Calculated properties

PBE+D3(BJ) predicts that hexagonal InGaSe₂ (P6₃mc, #186) (remark: without LO-TO splitting) has a highest zone-center phonon of 270 cm⁻¹.

PET-OMAD-S (machine-learned potential) predicts that tetragonal CaSrSn₂O₆ (P4/mmm, #123) (12 GPa) (remark: without LO-TO splitting) has a highest zone-center phonon of 895 cm⁻¹.